Calculated properties

[DFT-LDA] Mg4Ni3 (C2/m): D(E) averaged from about 0.2 eV below to about 0.2 eV above E_F = 0.607 states/eV per atom